Relaxed structures from a DFT study of these cases:
- C on O's site with added H near the interface of amorphous SiO2 on amorphous InGaZnO4
- C on O's site near the interface of amorphous SiO2 on amorphous InGaZnO4

They can include metastable forms and reference structures, such as a clean host or a free molecule. Learned potentials proposed many of the starting structures, and made any amorphous part.

A periodic cell (CGa20HIn20O149Si35Zn20, charge +1), relaxed in r2SCAN:
246
Lattice="11 0 0 0 11 0 0 0 26.3236" pbc="T T T"
O 6.859 4.559 0.018
Si 9.306 10.091 0.113
O 4.726 10.305 0.085
O 7.61 9.976 0.159
O 6.705 1.905 0.415
O 9.744 0.559 0.474
O 1.526 7.487 0.52
Zn 8.83 2.164 0.608
O 4.618 3.763 0.582
Zn 0.429 5.793 0.583
Ga 6.276 0.165 0.724
O 2.132 2.503 0.724
O 2.075 10.423 0.811
In 5.385 5.819 0.928
O 9.523 6.041 0.992
O 6.594 7.513 1.179
O 9.98 9.042 1.184
In 8.598 7.583 1.895
Ga 0.919 8.731 1.893
Zn 3.01 3.876 1.959
In 1.912 1.002 2.194
O 9.075 3.242 2.188
O 1.081 4.742 2.184
O 6.081 10.782 2.491
O 4.328 5.409 2.695
Zn 4.646 9.364 2.676
O 2.741 8.451 2.822
Ga 10.722 3.613 2.861
O 10.994 7.478 3.087
O 0.751 10.241 3.147
O 6.04 2.846 3.172
O 0.49 2.026 3.349
O 3.534 10.924 3.314
O 3.176 2.534 3.422
Zn 7.894 2.481 3.468
Zn 3.695 6.996 3.746
O 8.181 8.535 3.695
Ga 5.592 4.516 3.781
O 7.057 5.632 3.917
Zn 0.849 5.912 3.881
Zn 7.434 10.283 3.852
In 5.064 1.199 3.986
Ga 2.279 9.827 4.137
O 8.585 0.821 4.224
O 5.167 8.223 4.257
O 10.409 4.531 4.504
In 10.669 0.598 4.648
In 9.996 8.169 4.785
O 2.452 6.137 4.944
Zn 6.862 7.394 4.881
Ga 2.583 2.2 5.142
O 6.204 10.893 5.28
O 1.777 0.553 5.39
In 8.453 4.934 5.364
O 4.816 4.583 5.453
O 7.334 3.154 5.596
O 2.667 9.005 5.705
O 10.571 9.84 5.776
O 4.286 1.877 5.895
O 8.642 6.946 5.876
Zn 5.075 9.307 5.948
O 0.234 7.013 6.118
In 7.947 1.212 6.337
O 10.135 1.849 6.3
O 1.915 3.547 6.264
Zn 10.914 3.635 6.308
Ga 3.201 4.967 6.272
Ga 1.947 7.505 6.507
Ga 5.688 3.503 6.727
O 6.247 7.919 6.931
In 2.02 10.473 7.234
O 9.498 4.755 7.294
O 3.082 6.374 7.443
Ga 10.033 6.621 7.497
O 8.171 10.503 7.516
Ga 4.548 0.948 7.609
O 6.171 1.814 7.603
Zn 10.045 9.826 7.644
O 4.295 10.123 7.554
O 6.628 4.9 7.685
O 4.053 3.881 7.894
Ga 7.546 8.805 7.877
O 2.798 1.225 8.204
O 1.659 8.604 8.204
Zn 10.401 1.632 8.314
Zn 5.705 6.583 8.348
O 9.245 8.11 8.306
Ga 2.449 3 8.417
O 8.533 2.181 8.453
O 0.353 10.968 8.466
Ga 8.018 3.993 8.573
O 0.613 3.21 8.693
O 0.408 6.16 8.784
Ga 6.88 1.412 9.382
In 2.355 6.921 9.393
O 4.417 7.6 9.509
Ga 10.847 4.631 9.589
O 6.859 9.031 9.593
O 5.085 0.683 9.686
In 4.787 9.596 9.687
Zn 4.9 4.052 9.812
O 6.688 3.258 9.908
O 9.022 4.839 9.909
Zn 0.974 9.584 9.933
O 3.178 3.006 10.227
O 6.378 6.117 10.476
O 3.571 5.534 10.594
O 2.885 10.081 10.754
O 10.354 10.205 10.844
O 7.705 0.618 10.857
In 3.213 1.093 10.944
In 8.383 9.55 10.878
O 1.433 7.961 11.11
Ga 8.041 5.806 11.175
O 0.627 4.856 11.259
Ga 4.848 6.742 11.311
O 9.844 2.402 11.361
Zn 2.478 4.229 11.537
O 9.139 7.255 11.621
Ga 10.636 0.784 11.77
In 7.82 2.604 11.751
O 1.327 1.489 11.946
O 4.756 8.465 12.113
O 5.785 2.552 12.306
In 0.227 6.739 12.255
Zn 10.68 3.694 12.548
O 7.779 4.586 12.538
In 2.684 8.928 12.721
O 7.534 9.261 12.816
O 3.689 1.194 13.043
O 4.638 5.732 13.111
O 9.884 10.861 13.334
O 2.216 6.839 13.415
Zn 8.415 7.671 13.442
Si 5.196 1.61 13.516
O 2.525 4.148 13.466
Zn 7.918 0.089 13.604
O 5.979 0.17 13.6
O 10.466 5.34 13.632
Ga 5.66 9.287 13.574
In 6.081 4.276 13.78
O 1.357 10.206 13.809
O 8.264 1.985 13.921
Si 3.17 5.606 13.909
O 10.603 8.255 13.933
In 1.95 1.965 13.967
O 10.887 2.502 14.08
Si 10.853 9.924 14.232
O 3.916 9.405 14.489
H 10.84 7.771 14.746
O 5.272 2.633 14.755
Si 9.489 2.427 14.904
C 8.334 6.513 15.014
Si 9.728 5.354 15.089
O 6.895 5.704 15.067
O 6.269 8.404 15.051
O 9.148 3.904 15.47
O 3.5 5.663 15.499
O 10.277 9.974 15.748
Si 6.906 7.188 15.816
O 2.212 2.072 15.932
O 10.866 5.847 16.138
Si 3.985 9.778 16.084
O 9.697 1.473 16.182
O 5.261 10.757 16.282
O 2.67 10.563 16.606
O 7.822 10.744 16.588
Si 9.424 10.981 16.715
Si 3.47 5.118 17.038
O 4.449 3.85 17.105
O 4.196 8.519 17.071
Si 2.452 1.09 17.161
Si 6.416 0.231 17.287
O 6.441 7.092 17.332
O 6.293 1.838 17.454
O 1.931 4.838 17.474
Si 0.478 5.546 17.606
Si 4.953 2.601 17.992
Si 5.016 7.507 18.016
O 3.745 1.527 18.057
O 4.085 6.194 18.091
O 1.191 1.108 18.171
O 9.922 10.778 18.221
O 0.63 7.022 18.26
O 10.476 4.622 18.483
O 6.3 10.551 18.753
Si 10.895 0.791 19.05
O 9.999 2.121 19.292
O 5.512 8.137 19.427
O 5.349 3.16 19.462
Si 1.147 7.434 19.726
O 2.581 8.189 19.661
Si 10.26 3.639 19.759
Si 5.736 9.667 19.974
O 0.323 0.102 20.434
O 3.067 4.024 20.405
O 0.117 8.453 20.451
O 4.246 10.066 20.485
O 1.324 6.083 20.582
O 0.592 3.584 20.659
Si 4.646 3.903 20.695
O 9.046 4.168 20.712
O 5.167 5.429 20.887
Si 3.261 8.882 20.974
Si 1.735 4.611 21.085
Si 0.537 9.774 21.316
O 6.669 9.807 21.277
O 3.978 7.707 21.845
O 2.072 9.584 21.805
O 4.897 3.068 22.055
Si 4.955 6.449 22.125
Si 8.769 3.986 22.297
O 7.484 3.049 22.537
O 6.433 6.983 22.451
O 1.906 4.721 22.681
O 10.683 9.907 22.652
Si 6.653 10.388 22.814
O 5.983 0.862 22.872
O 8.842 8.062 22.877
Si 6.047 2.458 23.008
O 10.113 3.433 23.004
O 8.49 5.421 23.068
O 8.218 10.62 23.191
Si 7.803 6.899 23.258
O 4.346 5.578 23.377
Si 9.357 9.51 23.431
Si 2.887 5.058 23.907
O 5.958 9.387 23.853
O 5.74 2.908 24.537
Si 10.535 3.431 24.576
O 2.313 6.341 24.732
O 0.704 2.342 24.814
O 2.933 3.692 24.792
O 7.529 6.943 24.867
O 9.71 9.454 24.999
O 2.963 0.916 25.128
O 2.815 9.082 25.076
O 10.874 4.92 25.178
O 9.099 3.163 25.326
Si 2.212 2.361 25.428
In 8.681 5.268 25.634
In 6.133 8.472 25.648
Si 2.722 7.572 25.706
Si 3.129 10.47 25.898
Si 5.925 3.223 26.109
O 4.275 7.274 26.185

A periodic cell (CGa20HIn20O149Si35Zn20, charge +1), relaxed in r2SCAN:
246
Lattice="11 0 0 0 11 0 0 0 26.3236" pbc="T T T"
O 6.91 4.554 0.024
Si 9.336 10.1 0.113
O 4.748 10.299 0.089
O 7.644 9.999 0.172
O 6.735 1.908 0.421
O 9.803 0.561 0.478
O 4.653 3.777 0.547
O 1.551 7.484 0.516
Zn 8.856 2.154 0.576
Zn 0.463 5.788 0.571
Ga 6.293 0.169 0.725
O 2.137 2.522 0.679
O 2.073 10.431 0.77
In 5.446 5.82 0.944
O 9.56 6.026 0.996
O 6.681 7.492 1.168
O 10.008 9.041 1.171
Zn 3.011 3.901 1.899
In 8.666 7.577 1.933
Ga 0.897 8.736 1.886
In 1.854 1.015 2.133
O 9.091 3.191 2.184
O 1.071 4.75 2.195
O 6.062 10.812 2.491
Zn 4.591 9.398 2.639
O 4.305 5.42 2.664
O 2.652 8.475 2.826
Ga 10.708 3.631 2.875
O 10.911 7.499 3.089
O 0.701 10.291 3.109
O 6.033 2.89 3.157
O 3.479 10.94 3.246
O 3.17 2.548 3.328
O 0.533 2.077 3.426
Zn 7.865 2.458 3.433
Zn 3.635 7.006 3.691
O 8.16 8.586 3.704
Ga 5.543 4.537 3.793
In 4.995 1.243 3.889
O 7.018 5.644 3.9
Zn 0.779 5.937 3.888
Zn 7.329 10.297 3.943
Ga 2.223 9.883 4.131
O 5.122 8.224 4.169
O 8.525 0.828 4.267
O 10.334 4.553 4.495
In 10.623 0.605 4.648
Zn 6.813 7.414 4.832
In 9.952 8.209 4.815
O 2.399 6.177 4.915
Ga 2.46 2.257 5.013
O 1.782 0.562 5.345
O 6.009 10.928 5.282
In 8.385 4.953 5.364
O 4.758 4.654 5.458
O 7.234 3.179 5.642
O 2.684 9.027 5.679
O 4.223 2.002 5.764
O 10.743 9.826 5.777
O 8.59 6.974 5.87
Zn 4.938 9.255 5.902
O 0.193 7.01 6.105
O 1.826 3.584 6.153
Ga 3.11 4.975 6.249
O 10.121 1.851 6.304
Zn 10.851 3.654 6.315
In 7.908 1.285 6.39
Ga 1.909 7.534 6.467
Ga 5.588 3.534 6.73
O 6.167 7.9 6.848
O 8.212 10.393 7.175
In 1.894 10.48 7.209
Ga 4.445 0.909 7.267
O 9.418 4.776 7.282
O 3.039 6.397 7.409
Ga 9.996 6.622 7.493
Zn 10.035 9.792 7.606
O 4.259 10.121 7.554
O 6.001 1.793 7.654
O 6.536 4.919 7.692
Ga 7.495 8.797 7.744
O 3.931 3.878 7.894
O 2.778 1.213 8.061
O 1.585 8.617 8.162
Zn 10.305 1.648 8.341
Zn 5.627 6.608 8.302
O 9.182 8.111 8.287
O 8.428 2.215 8.375
Ga 2.388 2.93 8.464
Ga 7.942 4.009 8.55
O 0.258 10.974 8.507
O 0.555 3.207 8.697
O 0.367 6.13 8.757
In 2.317 6.929 9.347
O 6.799 9.228 9.411
Ga 6.545 1.513 9.462
O 4.378 7.611 9.48
Ga 10.819 4.638 9.628
In 4.689 9.625 9.675
Zn 4.763 4.059 9.795
O 6.56 3.343 9.923
O 8.981 4.736 9.934
O 4.946 0.661 9.996
Zn 0.897 9.612 9.982
O 3.02 2.938 10.282
O 6.432 6.257 10.458
O 3.574 5.513 10.556
O 7.691 0.824 10.704
In 8.298 9.835 10.659
O 2.76 10.076 10.818
O 10.293 10.245 10.947
O 1.396 7.904 11.013
In 3.163 1.07 11.156
Ga 8.041 5.791 11.161
O 0.543 4.904 11.319
Ga 4.862 6.713 11.305
Zn 2.392 4.3 11.511
O 9.873 2.348 11.552
O 9.156 7.21 11.615
In 7.824 2.661 11.758
Ga 10.589 0.711 12.042
O 4.715 8.476 12.021
O 1.32 1.18 12.326
O 5.837 2.548 12.401
In 0.222 6.888 12.361
O 7.401 9.593 12.526
Zn 10.552 3.825 12.636
O 7.806 4.624 12.574
In 2.657 8.808 12.663
Zn 8.131 7.903 13.042
O 4.724 5.67 13.068
O 3.684 1.253 13.205
O 2.329 6.745 13.292
O 2.569 4.128 13.429
Ga 5.661 9.324 13.432
Si 5.212 1.652 13.615
O 0.733 8.906 13.624
O 9.805 10.724 13.568
O 10.364 5.54 13.666
O 5.962 0.198 13.768
Zn 7.893 0.201 13.774
Si 3.27 5.559 13.872
O 8.291 2.106 14.041
In 6.199 4.298 13.965
In 1.967 2.179 14.118
O 10.892 2.705 14.191
O 6.607 7.889 14.277
O 3.98 9.335 14.446
Si 10.466 9.484 14.42
O 9.435 8.151 14.505
O 5.278 2.661 14.849
Si 9.498 2.606 15.028
Si 9.933 5.528 15.229
O 9.149 4.127 15.527
O 6.644 5.512 15.505
O 3.53 5.588 15.467
Si 7.093 7.024 15.595
C 9.002 7.165 15.57
O 10.495 10.033 15.936
Si 4.002 9.783 16.038
O 2.132 2.24 16.099
O 0.283 5.546 16.111
O 9.745 1.588 16.265
O 5.389 10.578 16.293
O 2.727 10.707 16.378
H 9.345 7.568 16.528
O 7.935 10.764 16.488
Si 9.524 0.063 16.755
O 6.541 7.718 16.941
Si 3.701 5.122 17.019
O 4.555 3.781 17.11
O 4.051 8.54 17.064
Si 2.481 1.125 17.18
Si 6.531 0.174 17.253
O 6.358 1.774 17.404
O 2.238 4.94 17.703
Si 0.723 5.483 17.653
Si 5.181 7.647 17.822
O 4.532 6.188 17.906
O 3.822 1.46 18.041
Si 5.038 2.535 17.984
O 1.273 0.957 18.238
O 0.655 7.006 18.231
O 9.893 10.838 18.296
O 10.678 4.574 18.499
O 6.482 10.562 18.748
Si 10.945 0.768 19.119
O 10.107 2.13 19.341
O 5.67 8.15 19.29
O 5.424 3.07 19.468
O 2.652 8.15 19.595
Si 1.206 7.423 19.687
Si 10.389 3.642 19.791
Si 5.866 9.646 19.922
O 3.168 4.034 20.421
O 0.2 8.448 20.434
O 4.353 10.02 20.386
O 0.337 0.088 20.516
O 1.388 6.069 20.541
O 0.701 3.564 20.715
Si 4.742 3.856 20.69
O 9.153 4.204 20.699
O 5.31 5.366 20.881
Si 3.362 8.846 20.886
Si 1.833 4.623 21.088
Si 0.637 9.738 21.336
O 6.746 9.769 21.262
O 4.081 7.665 21.748
O 2.196 9.564 21.74
O 4.959 3.023 22.057
Si 5.054 6.418 22.082
Si 8.835 3.994 22.274
O 6.515 6.989 22.419
O 7.55 3.052 22.488
O 1.983 4.78 22.679
O 10.845 9.804 22.717
Si 6.771 10.371 22.788
O 6.099 0.843 22.865
O 8.929 8.04 22.873
Si 6.133 2.441 22.994
O 10.167 3.431 22.989
O 8.546 5.413 23.065
O 8.352 10.61 23.102
Si 7.87 6.896 23.247
O 4.432 5.583 23.357
Si 9.455 9.483 23.422
Si 2.979 5.061 23.901
O 6.099 9.384 23.857
O 5.832 2.901 24.522
Si 10.583 3.432 24.559
O 3.006 3.669 24.746
O 0.754 2.339 24.768
O 2.412 6.315 24.769
O 7.58 6.934 24.852
O 9.728 9.454 25.004
O 3.01 0.911 25.108
O 2.859 9.068 25.07
O 10.922 4.917 25.168
O 9.147 3.161 25.309
Si 2.258 2.358 25.386
In 8.725 5.268 25.628
Si 2.774 7.569 25.73
In 6.206 8.465 25.655
Si 3.155 10.465 25.883
Si 5.97 3.228 26.096
O 4.326 7.302 26.236

A periodic cell (CGa20HIn20O149Si35Zn20, charge +1), relaxed in r2SCAN:
246
Lattice="11 0 0 0 11 0 0 0 26.3236" pbc="T T T"
O 6.833 4.541 0.1
O 7.576 9.958 0.132
Si 9.275 10.079 0.096
O 4.633 10.275 0.202
O 6.654 1.881 0.389
O 9.701 0.545 0.481
O 1.511 7.465 0.536
Zn 8.776 2.137 0.607
O 4.573 3.762 0.619
Zn 0.437 5.78 0.565
Ga 6.233 0.142 0.706
O 2.073 2.471 0.742
O 1.972 10.379 0.828
In 5.359 5.817 0.966
O 9.545 6.006 1.049
O 6.62 7.478 1.157
O 9.961 9.027 1.153
In 8.62 7.56 1.921
Ga 0.902 8.75 1.875
Zn 2.985 3.861 1.971
O 9.06 3.252 2.146
In 1.892 0.993 2.207
O 1.093 4.747 2.167
O 6.076 10.805 2.482
Zn 4.613 9.392 2.596
O 4.296 5.421 2.712
Ga 10.707 3.63 2.815
O 2.705 8.459 2.804
O 6.019 2.863 3.135
O 10.961 7.509 3.084
O 0.717 10.235 3.188
O 0.474 2.046 3.327
O 3.519 10.928 3.3
O 3.168 2.51 3.417
Zn 7.88 2.539 3.46
Zn 3.677 7.019 3.737
O 8.166 8.553 3.678
Ga 5.593 4.529 3.763
Zn 0.839 5.942 3.849
Zn 7.454 10.316 3.8
O 7.048 5.67 3.865
In 5.057 1.215 3.976
Ga 2.279 9.824 4.128
O 8.588 0.865 4.178
O 5.143 8.263 4.184
O 10.373 4.59 4.421
In 10.667 0.608 4.616
Zn 6.841 7.429 4.821
In 9.985 8.216 4.79
O 2.431 6.165 4.942
Ga 2.561 2.185 5.143
In 8.434 4.973 5.332
O 6.242 10.915 5.25
O 1.754 0.532 5.416
O 4.834 4.605 5.429
O 7.364 3.176 5.518
O 2.664 9.029 5.697
O 10.253 9.944 5.806
O 4.257 1.844 5.894
O 8.642 6.967 5.866
Zn 5.077 9.363 5.866
O 1.852 3.584 6.121
O 0.25 7.108 6.114
Zn 10.904 3.68 6.176
Ga 3.178 4.929 6.232
In 7.998 1.223 6.27
O 10.217 1.868 6.256
Ga 1.992 7.512 6.489
Ga 5.677 3.508 6.715
O 6.211 7.934 6.826
O 9.536 4.758 7.222
In 2.068 10.504 7.272
O 3.232 6.417 7.38
O 6.22 1.849 7.52
Ga 10.034 6.638 7.458
O 4.303 10.136 7.502
Ga 4.61 0.958 7.644
O 6.628 4.871 7.672
Zn 9.947 9.928 7.708
O 7.966 10.606 7.731
O 3.996 3.931 7.765
Ga 7.501 8.752 7.855
Zn 5.37 6.48 7.984
O 9.233 8.154 8.246
O 1.743 8.599 8.186
O 2.86 1.253 8.301
Zn 10.575 1.716 8.259
O 8.668 2.153 8.299
Ga 8.052 3.929 8.509
O 0.352 10.944 8.533
Ga 2.598 3.052 8.564
O 0.445 6.149 8.698
O 0.764 3.239 8.848
Ga 7.146 1.143 9.153
In 2.369 6.876 9.378
O 4.487 7.464 9.493
O 5.265 0.602 9.594
Ga 10.851 4.686 9.603
O 6.829 8.811 9.573
In 4.831 9.51 9.581
O 9.002 4.907 9.783
O 6.939 3.009 9.868
Zn 1.076 9.536 9.89
O 3.488 3.063 10.295
Zn 5.269 3.826 10.324
O 3.027 10.124 10.603
O 7.913 0.409 10.689
O 6.149 5.579 10.735
O 3.275 5.657 10.836
In 3.39 1.099 10.937
In 8.33 9.298 10.886
O 10.435 9.611 11.007
Ga 7.941 5.675 11.115
O 1.593 7.955 11.084
O 9.878 2.599 11.296
O 0.491 4.955 11.323
Ga 4.772 6.666 11.311
Zn 2.296 4.12 11.534
O 8.81 7.197 11.547
In 7.865 2.278 11.695
O 1.624 2.035 11.946
O 4.909 8.444 12.064
Ga 10.914 1.515 12.302
O 5.849 2.566 12.255
In 0.536 6.776 12.444
Zn 10.078 4.127 12.511
O 8.013 4.411 12.519
In 2.904 8.957 12.599
Si 10.881 9.767 12.579
O 1.371 10.29 12.85
O 7.637 9.256 12.897
O 9.999 0.07 13.019
O 3.794 1.19 13.081
O 4.776 5.771 13.209
O 10.543 8.425 13.426
Si 5.314 1.608 13.511
O 2.594 4.328 13.507
O 2.409 6.993 13.489
Zn 8.614 7.625 13.469
Ga 5.794 9.305 13.545
O 6.145 0.208 13.58
In 6.254 4.304 13.766
O 10.579 5.465 13.774
Zn 8.151 10.914 13.836
O 8.321 1.904 13.925
In 2.236 2.325 14.017
O 10.906 2.519 13.955
Si 3.31 5.725 13.973
O 4.003 9.543 14.425
O 5.343 2.688 14.707
Si 9.538 2.407 14.883
O 6.969 5.716 15.118
C 8.4 6.552 15.108
O 6.256 8.415 15.067
H 10.068 9.449 15.144
Si 9.797 5.401 15.206
O 9.218 3.894 15.422
O 9.273 9.882 15.491
O 3.509 5.804 15.576
Si 6.937 7.228 15.839
O 2.152 2.301 15.977
Si 4.048 9.917 16.02
O 9.757 1.394 16.118
O 10.925 5.748 16.279
O 5.325 10.882 16.306
O 2.727 10.766 16.445
Si 9.294 10.971 16.734
O 4.179 8.674 17.048
Si 2.489 1.239 17.12
O 4.517 4.036 17.124
Si 3.489 5.267 17.106
O 7.764 10.937 17.137
O 6.42 7.186 17.348
Si 6.281 0.422 17.485
O 6.282 2.035 17.5
O 2.002 4.877 17.607
Si 0.495 5.451 17.741
O 3.77 1.685 18.011
Si 4.951 2.786 18.026
Si 5.001 7.663 18.003
O 10.23 10.603 17.978
O 4.059 6.367 18.144
O 1.286 1.193 18.179
O 0.492 6.915 18.432
O 10.546 4.404 18.526
O 5.902 10.851 18.949
Si 0.009 0.656 18.957
O 10.011 1.899 19.283
O 5.444 8.306 19.42
O 5.307 3.281 19.518
Si 10.278 3.416 19.784
Si 0.967 7.32 19.907
O 2.411 8.062 19.866
Si 5.5 9.793 20.087
O 0.462 10.915 20.299
O 3.013 4.109 20.452
O 10.93 8.346 20.606
O 0.59 3.383 20.727
O 9.024 3.954 20.671
O 3.999 10.03 20.653
Si 4.586 3.976 20.76
O 1.075 5.956 20.755
O 5.14 5.483 20.972
Si 1.637 4.509 21.178
Si 3.085 8.8 21.153
Si 0.413 9.71 21.358
O 6.47 9.884 21.368
O 3.892 7.679 21.999
O 1.873 9.431 22.012
O 4.82 3.096 22.091
Si 4.905 6.451 22.24
Si 8.717 3.934 22.26
O 10.439 10.11 22.548
O 7.416 3.031 22.555
O 6.358 7.035 22.582
O 1.859 4.603 22.767
O 8.459 5.434 22.877
O 8.778 8.099 22.867
Si 6.472 10.417 22.917
O 5.831 0.899 22.99
O 10.052 3.414 23.011
Si 5.968 2.495 23.054
Si 7.806 6.874 23.238
O 8.029 10.617 23.321
Si 9.233 9.561 23.431
O 4.308 5.524 23.452
O 5.759 9.421 23.95
Si 2.85 4.994 23.968
O 5.692 2.998 24.566
Si 10.48 3.413 24.577
O 0.65 2.323 24.821
O 2.272 6.289 24.773
O 2.907 3.635 24.853
O 7.594 6.878 24.862
O 9.697 9.478 24.969
O 2.775 9.046 25.098
O 2.897 0.865 25.161
O 10.823 4.9 25.182
O 9.043 3.148 25.327
Si 2.151 2.314 25.453
In 6.149 8.407 25.645
In 8.659 5.23 25.726
Si 2.703 7.535 25.723
Si 3.063 10.425 25.937
Si 5.88 3.227 26.148
O 4.262 7.247 26.187

A periodic cell (CGa20HIn20O149Si35Zn20, charge +1), relaxed in r2SCAN:
246
Lattice="11 0 0 0 11 0 0 0 26.3236" pbc="T T T"
O 6.884 4.547 0.017
Si 9.325 10.092 0.103
O 4.742 10.289 0.088
O 7.631 9.977 0.168
O 6.72 1.896 0.416
O 9.77 0.559 0.462
O 1.552 7.477 0.518
Zn 8.838 2.154 0.61
O 4.64 3.761 0.574
Zn 0.457 5.788 0.579
Ga 6.283 0.158 0.728
O 2.157 2.509 0.726
O 2.082 10.423 0.81
In 5.414 5.806 0.937
O 9.554 6.026 1.003
O 6.651 7.48 1.165
O 10.007 9.041 1.165
In 8.645 7.579 1.905
Ga 0.92 8.74 1.883
Zn 3.006 3.886 1.963
In 1.883 1.012 2.189
O 9.051 3.242 2.186
O 1.069 4.743 2.196
O 6.058 10.796 2.494
O 4.306 5.419 2.682
Zn 4.611 9.391 2.674
O 2.707 8.469 2.825
Ga 10.692 3.63 2.865
O 10.959 7.495 3.083
O 0.725 10.262 3.138
O 6.008 2.861 3.171
O 0.464 2.042 3.348
O 3.504 10.943 3.315
O 3.15 2.552 3.432
Zn 7.861 2.494 3.465
Zn 3.666 7.007 3.734
O 8.165 8.556 3.683
Ga 5.555 4.527 3.788
O 7.017 5.647 3.919
Zn 0.81 5.927 3.88
Zn 7.401 10.297 3.861
In 5.028 1.22 3.992
Ga 2.244 9.851 4.14
O 8.552 0.837 4.232
O 5.133 8.241 4.243
O 10.361 4.55 4.504
In 10.636 0.622 4.651
In 9.967 8.193 4.787
O 2.415 6.159 4.934
Zn 6.828 7.421 4.862
Ga 2.543 2.227 5.149
O 6.162 10.91 5.28
O 1.744 0.576 5.39
In 8.402 4.956 5.374
O 4.763 4.602 5.451
O 7.286 3.171 5.592
O 2.646 9.027 5.702
O 10.57 9.857 5.774
O 4.246 1.908 5.904
O 8.601 6.975 5.874
Zn 5.02 9.331 5.944
O 0.194 7.023 6.111
In 7.906 1.241 6.345
O 10.098 1.871 6.309
O 1.862 3.57 6.273
Zn 10.861 3.663 6.312
Ga 3.149 4.991 6.273
Ga 1.904 7.535 6.496
Ga 5.633 3.519 6.724
O 6.198 7.947 6.918
In 1.969 10.501 7.235
O 9.443 4.783 7.301
O 3.028 6.4 7.438
Ga 9.986 6.648 7.492
O 8.148 10.518 7.492
Ga 4.488 0.98 7.626
O 6.119 1.838 7.608
Zn 10.017 9.841 7.634
O 4.241 10.157 7.555
O 6.576 4.925 7.663
O 3.995 3.909 7.9
Ga 7.5 8.829 7.86
O 2.734 1.262 8.203
O 1.583 8.634 8.18
Zn 10.347 1.67 8.327
Zn 5.628 6.607 8.32
O 9.197 8.138 8.304
Ga 2.384 3.037 8.429
O 0.298 0.001 8.474
O 8.476 2.227 8.453
Ga 7.959 4.037 8.576
O 0.55 3.252 8.739
O 0.344 6.181 8.781
Ga 6.803 1.478 9.39
In 2.279 6.964 9.38
O 4.348 7.629 9.482
Ga 10.764 4.682 9.624
O 6.814 9.084 9.575
O 5.02 0.718 9.692
In 4.732 9.622 9.684
Zn 4.825 4.106 9.814
O 6.613 3.309 9.918
O 8.934 4.873 9.938
Zn 0.923 9.647 9.952
O 3.11 3.042 10.24
O 6.275 6.105 10.424
O 3.47 5.573 10.58
O 2.828 10.118 10.738
O 7.656 0.714 10.847
In 8.351 9.671 10.804
O 10.317 10.295 10.883
In 3.144 1.128 10.958
O 1.369 7.997 11.082
Ga 7.917 5.84 11.196
O 0.511 4.963 11.308
Ga 4.776 6.742 11.292
O 9.767 2.481 11.418
Zn 2.354 4.285 11.509
O 8.97 7.279 11.663
Ga 10.587 0.869 11.832
In 7.732 2.696 11.767
O 1.275 1.577 11.99
O 4.743 8.509 12.021
O 5.713 2.54 12.342
In 0.116 6.9 12.309
Zn 10.573 3.806 12.572
O 7.628 4.661 12.592
In 2.684 8.906 12.685
O 7.554 9.499 12.748
O 3.605 1.13 13.057
O 4.573 5.742 13.09
O 9.907 0.035 13.422
O 2.45 4.187 13.44
O 2.17 6.866 13.396
Si 5.107 1.574 13.524
Zn 8.437 7.934 13.473
Ga 5.72 9.267 13.458
O 5.936 0.167 13.644
Zn 7.905 0.249 13.618
O 10.275 5.476 13.634
O 1.311 10.033 13.746
O 10.302 8.335 13.754
In 5.974 4.253 13.89
Si 3.114 5.634 13.896
In 1.922 2.103 13.984
O 8.206 2.123 13.99
O 10.845 2.694 14.128
Si 10.782 9.855 14.164
O 6.664 7.751 14.278
O 4.095 9.22 14.499
O 5.104 2.572 14.772
Si 9.454 2.541 14.961
Si 9.912 5.386 15.2
O 9.105 4.03 15.535
O 6.45 5.368 15.516
O 3.425 5.629 15.489
Si 6.964 6.846 15.614
C 8.842 6.865 15.606
O 10.326 9.986 15.725
O 2.111 2.16 15.964
O 0.226 5.499 16.112
H 9.37 7.698 16.078
Si 4.022 9.748 16.054
O 9.709 1.528 16.189
O 5.383 10.588 16.279
O 2.731 10.647 16.38
O 7.889 10.732 16.523
Si 9.486 0.002 16.67
O 6.492 7.608 16.942
Si 3.636 5.108 17.017
Si 2.468 1.1 17.097
O 4.521 3.784 17.056
O 4.066 8.545 17.129
Si 6.5 0.181 17.265
O 6.337 1.785 17.388
O 2.181 4.869 17.702
Si 0.667 5.415 17.662
Si 5.003 2.543 17.942
O 4.452 6.161 17.94
Si 5.146 7.599 17.871
O 3.792 1.469 17.973
O 1.26 0.99 18.162
O 0.601 6.936 18.239
O 9.953 10.752 18.183
O 10.629 4.495 18.495
O 6.409 10.567 18.759
Si 10.95 0.712 19.037
O 10.071 2.044 19.312
O 5.688 8.115 19.31
O 5.372 3.076 19.431
O 2.6 8.067 19.61
Si 1.146 7.352 19.7
Si 10.357 3.55 19.787
Si 5.819 9.629 19.928
O 0.363 0.016 20.42
O 3.136 4.019 20.432
O 0.144 8.386 20.438
O 4.29 9.961 20.365
O 1.305 5.999 20.558
O 0.676 3.479 20.704
Si 4.714 3.84 20.679
O 9.129 4.113 20.704
O 5.291 5.346 20.874
Si 3.311 8.787 20.888
Si 1.783 4.561 21.1
Si 0.595 9.695 21.304
O 6.689 9.771 21.27
O 2.143 9.498 21.743
O 4.053 7.628 21.753
O 4.952 2.999 22.035
Si 5.03 6.384 22.087
Si 8.821 3.955 22.288
O 6.486 6.958 22.436
O 7.534 3.02 22.526
O 1.937 4.72 22.692
O 10.777 9.831 22.664
Si 6.718 10.356 22.802
O 6.048 0.826 22.894
O 8.898 8.03 22.866
Si 6.102 2.425 23.008
O 10.156 3.406 23.012
O 8.537 5.395 23.038
O 8.297 10.594 23.12
Si 7.856 6.87 23.244
O 4.394 5.541 23.345
Si 9.417 9.478 23.412
Si 2.937 5.044 23.903
O 6.047 9.355 23.855
O 5.782 2.896 24.528
Si 10.569 3.422 24.584
O 2.377 6.327 24.735
O 0.738 2.333 24.823
O 2.976 3.675 24.784
O 7.578 6.914 24.852
O 9.722 9.451 24.99
O 2.993 0.908 25.136
O 2.837 9.073 25.08
O 10.906 4.913 25.179
O 9.131 3.156 25.332
Si 2.247 2.355 25.43
In 8.71 5.254 25.648
Si 2.758 7.563 25.714
In 6.185 8.448 25.652
Si 3.146 10.461 25.904
Si 5.947 3.215 26.103
O 4.311 7.277 26.201
